Task: estimate the PBEsol result for AgInSn [C2/m, monoclinic] (+1% uniaxial strain parallel to [001]).
Answer: density of states within about 0.2 eV of the Fermi level 0.448 states/eV per atom

Q: What does PBEsol give for BaAg2Si [P63/mmc]?
A: The density of states within about 0.2 eV of the Fermi level is 0.436 states/eV per atom.

Q: What does vdW-DF3-opt1 give for Zr$_2$V$_2$CN$_3$ [Cmmm, orthorhombic] (at the lattice parameters of Ti$_2$V$_2$CN$_3$)?
A: The density of states within about 0.2 eV of the Fermi level is 0.486 states/eV per atom.

Q: What does MVS give for ordered W$_{0.5}$Mo$_{0.5}$Pd$_2$ [P4/mmm, tetragonal] (+4.5% shear, axes [001] and [110])?
A: The density of states within about 0.2 eV of the Fermi level is 0.718 states/eV per atom.

Task: estimate the HSE06 result for TiSi [Pm$\bar{3}$m, cubic].
Answer: density of states within about 0.2 eV of the Fermi level 0.956 states/eV per atom and mean Fermi velocity 3.420 10⁵ m/s

Task: estimate the r²SCAN-L result for TaNi$_6$Ge [P4/mmm, tetragonal].
Answer: density of states within about 0.2 eV of the Fermi level 0.539 states/eV per atom

Task: estimate the r2SCAN result for CrV$_2$MoN$_4$ [P$\bar{3}$m1, trigonal] ((0001) in-plane biaxial strain of -1%).
Answer: density of states within about 0.2 eV of the Fermi level 0.347 states/eV per atom, energy relative to the unstrained cell 4.425 meV/atom and mean in-plane stress, positive in tension -7.906 GPa

Task: estimate the LDA result for MoIr$_3$ [P6$_3$/mmc, hexagonal] (+1.5% uniaxial strain parallel to [1$\bar{1}$00]).
Answer: density of states within about 0.2 eV of the Fermi level 0.614 states/eV per atom